DFT results

Crystal, Symmetry, System, Theory, Remark, Calculated bandgap energy [eV]
hexagonal ordered Sn0.25Ge0.75, P-6m2, +2% biaxial strain in the (0001) plane, B3PW91, doubtful, 0.27
monoclinic WTa3STe7, Pm, -, r2SCAN+rVV10, -, 0.00